Calculated properties

Calculations on a nanosheet of CaO<sub>4</sub>Cl<sub>2</sub> (Ccce, no. 68) (2 ML) with rVV10 yield a hole effective mass (harmonic mean over directions) of 4.568 m_e.
Calculations on InTl<sub>4</sub>Br<sub>5</sub> (I4/m, no. 87) with DFT-PBEsol yield a hole effective mass (harmonic mean over directions) of 0.384 m_e, an arithmetic mean of the Voigt and Reuss shear moduli of 7.15 GPa, a VRH-averaged elastic modulus E of 19.27 GPa, a C<sub>11</sub> of 41.90 GPa and a C<sub>12</sub> of 13.75 GPa.